DFT results

## bare amorphous Al2O3, reaction Al* + 3 HCOOH(g) → Al vacancy holding 3 H + Al(HCOO)3(g) at a top Al atom (originally bonded to 3 O), 1.11 nm² cell
rev-vdW-DF2//r2SCAN+rVV10 results
remark: r2SCAN+rVV10 missed its lab check on which materials etch; one patch of a glass that a learned potential made
ΔE_rxn per atom removed (overall reaction): -2.59 eV